trigonal Hf5S3Se5Te2 in P3m1, trigonal, neutral Se on the S site (site 3 of 3), 45-atom cell / rVV10 / density of states within about 0.4 eV of the Fermi level 0.244 states/eV per atom
orthorhombic Nb8Ge in Fmmm, orthorhombic, neutral Nb vacancy defect (next to 1 Ge and 13 Nb), 36-atom cell, Ge-rich / HSE06 hybrid DFT (remark: doubtful: it includes the strain energy of another functional's geometry) / formation energy 3.01 eV
hexagonal Ta2WVS8 in P-6m2, hexagonal, Bi incorporated on the Ta sublattice, 1 in 6 / DFT (PBEsol) (remark: doubtful) / net spin moment of the cell 2.386 μB
ScW2Al4 in I4/mmm, Sn substituting for Al, 1 in 16 / mBEEF / density of states within about 0.4 eV of the Fermi level 0.456 states/eV per atom
Rh3Ga4 in R-3m, neutral Rh vacancy (11-fold site), 28-atom cell / r2SCAN meta-GGA / density of states within about 0.4 eV of the Fermi level 0.377 states/eV per atom
monoclinic Hf7ZrFe2Ni2As4 in Cm, monoclinic / DFT (PBEsol) / formation energy -0.77 eV/atom
Cd2SPo in I-42d / PET-MAD-S 1.6 (machine-learned potential) / volume 31.1 Å³/atom
trigonal CaSn2Te3(10-10) surface in P-3m1, trigonal, 7.7 Å film / HSE06 hybrid DFT / surface energy 0.38 J/m2